Computed values

CuPdAs [P4/nmm] | PBEsol | out-of-plane (c-axis) ρλ product 10.82 10⁻¹⁶ Ω m²
InPd2 [R3m, rhombohedral] | BEEF-vdW | out-of-plane (c-axis) ρλ product 12.45 10⁻¹⁶ Ω m²